crystal  case  theory  remark  energy relative to the polar phase [meV per 10-atom cell]
1L AgGaP₂Se₆ (CuInP₂S₆ prototype)  without the polar distortion, lattice held at that of the polar form  PBEsol  not checked against measurements; it has no polar well  0.0
1L CuSbP₂S₆ (CuInP₂S₆ prototype)  with no polar displacement, on its own relaxed lattice  PBEsol  not checked against measurements  190.79